Computed values

A (110)-oriented surface of SrNi4P2 in Cmmm, no. 65 (slab thickness = 14.9 Å) was studied in DFT-r2SCAN, where its mean nearest-neighbor separation equals 2.292 Å, its film thickness (nucleus to nucleus) equals 14.03 Å and its smallest interatomic separation equals 2.098 Å.
Within DFT (LDA), KLiPdCl6 in P312, no. 149 is found to have an elastic modulus C13 of 18.94 GPa, an elastic modulus C33 of 24.27 GPa, an elastic modulus C44 of 11.71 GPa, a ν_VRH of 0.349, a polycrystalline longitudinal sound velocity of 3.449 km/s and an aggregate shear-wave velocity VS of 1.661 km/s.
Te substituting for Cl (TeCl) in KO2Cl in Cmcm, no. 63 (1/8 substitution) was studied in OFR2, where its net spin magnetisation per cell equals 1 μ_B and its maximum site-projected spin moment equals 0.261 μ_B.
Within DFT-r2SCAN, Hf7ZrSi8 in Cm, no. 8 is found to have a density of electronic states g(E) within roughly 0.4 eV on either side of the Fermi level of 0.256 states/eV per atom and a mixing enthalpy with respect to Pnma HfSi and Pnma ZrSi of 0.637 meV/atom.